Computed values

formula; space group; theory; result
Sr3Al4; Immm; r2SCAN; "average Bader volume of Sr 23.4 Å³; average Bader volume of Al 37.4 Å³"
AsCeS; Pnma; r2SCAN; "elastic shear modulus 48.3 GPa; Young's modulus of elasticity 118 GPa; Poisson's ratio 0.22; crystallographic density Dx 5.94 g/cm³; bulk modulus −V(∂P/∂V) 69.2 GPa; universal anisotropy 0.21"
cubic antiperovskite Ca₃OSi; -; r2SCAN; electron effective mass m* 0.10 m0
Cl₄CsFe; Pnma; r2SCAN+U+rVV10; energy offset ΔE to the next same-spin valence band 0.00 eV